Simulation summary

We ran rev-vdW-DF2//r2SCAN+rVV10 on the reaction Ru(C6H6)(chd) → Ru(C6H6)* + chd (Ru(C6H6)(chd) = (benzene)(1,3-cyclohexadiene)ruthenium) on amorphous WO3 with an OH density of 4.1 nm⁻², as a model of native W oxide (1.46 nm² supercell) (remark: not checked against measurements; its electronic state is in doubt; may be too low, as electrons probably enter the slab's coarsely sampled conduction band; one patch of a glass that a learned potential made) and found that its reaction energy (from the separated reactants to the separated products) is 0.69 eV. We ran r²SCAN on Hf on Al's site in Al3Sc (Pm-3m) (remark: not checked against measurements) and found that its solution energy (against bulk Hf and bulk Al) is 1.24 eV.